## amorphous SiO₂ with 4.1 OH/nm², reaction O-[C3H9Si]* + MoO2Cl2 → O-MoOCl2(O[C3H9Si])* at a full inhibitor layer of (diethylamino)trimethylsilane (bound by SiMe3(NEt2) + H* → SiC3H9* + C4H11N; 2.8 per nm²), 1.45 nm² cell, gas at 10 Pa
transition-state theory on ωB97M-V//r2SCAN+rVV10 results
remark: not checked against measurements; one patch of a glass that a learned potential made; the product can fall back, so it assumes a further step that takes 1 s; the slab has a lower form; with estimated vibrations
log10 of net reaction events per site per second at 250 °C, disregarding competing reactions: -12.9
log10 of net reaction events per site per second at 400 °C, disregarding competing reactions: -13.3
log10 of net reaction events per site per second at 550 °C, disregarding competing reactions: -13.5